r2SCAN+U run on NiTeO3 (Pnma) finished: free path beyond which half of the heat is carried at 300 K by the Boltzmann equation in r2SCAN+U = 27.8 nm, share of the heat-carrying phonons' scattering that is by four-phonon collisions at 300 K by the Boltzmann equation in r2SCAN+U = 4.7 %